Calculated properties

According to r²SCAN+rVV10//rev-vdW-DF2, the reaction Cu(P(CH3)3)(acac)* → Cu(CH3C(O)CHC(CH2)O)(P(CH3)3)* + H* on Al-terminated θ-CuAl2(001) precovered with 1.6 acac per nm² (1.83 nm² cell, acac: acetylacetonate) (remark: the same calculation in rev-vdW-DF2 missed its lab check on clean surfaces' barriers; the surface itself rearranges; any barrier to entering the layer is left out) has an energy of the transition state relative to the gas-phase reactant of -2.27 eV. According to rev-vdW-DF2 with HSE06 band edges, Ca substituting for Al in zincblende AlP (Δμi = 0 for all elements, relative to the elemental phases) (remark: not checked against measurements) has a formation energy with Fermi level in mid gap of 1.22 eV and a most stable charge with Fermi level in mid gap of -1 e. According to harmonic transition-state theory on RPBE//rev-vdW-DF2, the reaction Ir(EtCp)(CO)2* → Ir(CO)2* + (EtCp)* on Ir(111) precovered with 1.9 (EtCp) per nm² (surface cell area 1.61 nm²) (remark: the barrier may be too high, as the path starts above the reactants' lowest state; may be too fast, as any rise to the separated fragments isn't counted) has a log10 of the reaction probability per collision from the gas (300 °C, if the layer doesn't block it) of -15.8. According to HSE06 on r²SCAN geometries, a Ga atom (with a share of the trapped electrons; neighbours O at 1.85, 1.85 and 1.89 Å; nearest metal Ga at 2.38 Å; 4.75 Å from the defect) at interstitial H (charge -1; as a hydroxyl; nearest metals Ga at 2.4 Å, Zn at 2.5 Å, Ga at 2.7 Å, Zn at 2.8 Å and Ga at 2.9 Å) in amorphous oxide of Ga and Zn in the atomic ratio 2:1 (remark: such values missed their lab check; a learned potential made the glass; metals trap two of the electrons; includes a lasting rearrangement of the glass) has a quadrupole coupling C_Q of ⁷¹Ga of 17.0 MHz and a field-gradient asymmetry η of 0.64.